Simulation summary

crystal, space group, case, theory, remark, "mean in-plane stress, positive in tension [GPa]"
CuBiS2, Pnma, +3.6% biaxial strain in the (001) plane, DFT-PBE, doubtful, 2.024